First-principles data

hexagonal copper(I) phosphide, (11-20) surface by r2SCAN+rVV10 => E<sub>surf</sub> 1.11 J/m2
HfSnSe<sub>3</sub> (R-3), (10-14) surface by r2SCAN+rVV10 => E<sub>surf</sub> 0.40 J/m2